DFT results

We ran r²SCAN on the (112̄0) face of GaBiTeO₆ (P312) (2 O termination above O) and found that its empty surface states below conduction bottom is 0.49 eV and its tensile surface stress averaged over directions is 0.8 N/m. We ran DD-RSH-CAM on a zirconium dopant on a lanthanum site in perovskite lanthanum rhodate (remark: further charges may be stable) and found that its transition level above valence band (+1/0) is 2.28 eV and its transition level below conduction band (+1/0) is 0.32 eV. We ran r²SCAN with HSE06 band edges on Mg on Cu's site in sulvanite-type Cu3TaS4 (P-43m) (in the growth that favours it most) (remark: further charges may be stable) and found that its formation energy with Fermi level at valence band top (charge +1) is 0.22 eV and its formation energy with Fermi level at valence band top (charge -1) is 5.61 eV. When the (010) face of double perovskite Ca₂NaIO₆ (O termination above O, from the bulk band edges) is calculated with r²SCAN, the ionization potential is 7.0 eV. We ran r²SCAN on the (001) face of MgSr₂Ge₂O₇ (P4̄2₁m) (2 Sr termination above 2 O) and found that its filled surface states above valence top is 0.15 eV and its tensile surface stress averaged over directions is -1.4 N/m. When an aluminum dopant on a tin site in SnBi₁₂O₂₀ (I23) is calculated with HSE, the transition level above valence band (+1/-1) is 0.76 eV and the transition level below conduction band (+1/-1) is 2.75 eV. We ran r²SCAN+rVV10 with HSE06 band edges on C on O's site in PtO2 (P63mc) (site 2b at 1/3 2/3 0.39) (remark: further charges may be stable) and found that its unpaired electrons (charge 0) is 0.00 and its unpaired electrons (charge -1) is 1. When interstitial silicon diffusion in zinc-blende indium(III) phosphide (2+ charge state) is calculated with HSE, the migration barrier (in all three dimensions) is 1.30 eV. When U₂O₃Br₄ (C2/m) is calculated with r²SCAN+rVV10, the sizes of spin moments (with spin-orbit coupling, U) is 0.84 μB. We ran HSE on the (011̄2) face of Zr₇Sr₂O₁₆ (R3̄) (a half layer of ZrO₂ termination above O, from the bulk band edges) and found that its electron affinity is 1.5 eV. When the (001) face of Ag₄Ca₃Ge₄ (Immm) (Ca termination above 2 Ag) is calculated with r²SCAN, the work function is 2.7 eV. When interstitial copper diffusion in bixbyite indium sesquioxide (2+ charge state, unpaired electrons: 1) is calculated with r²SCAN (remark: this method missed its lab check), the migration barrier (in all three dimensions) is 0.34 eV. When Al on Si's site in ZnSiAsP (I212121) is calculated with HSE, the transition level above valence band (0/-1) is 0.04 eV and the transition level below conduction band (0/-1) is 1.78 eV. We ran HSE on C on Al's site next to Ge on Al's site in α-Al2O3 (R-3c) (remark: C_Al–Ge_Al(-4) can rearrange into a lower defect; C_Al–Ge_Al(-4) has rearranged away from the named sites; the host may rearrange around C_Al–Ge_Al(-4); C_Al–Ge_Al(-4) may not be converged) and found that its metastable transition level above valence band (-4/-5) is 7.85 eV and its metastable transition level below conduction band (-4/-5) is 0.25 eV. We ran HSE on a zirconium dopant on an yttrium site in yttrium orthoaluminate (YAlO₃) (Pnma) and found that its emission width at 300 K (hole capture at charge 0) is 0.70 eV. We ran HSE on the (010) face of IrGaS (Pmn2₁) (S termination above Ir, from the bulk band edges) and found that its ionization potential is 7.0 eV.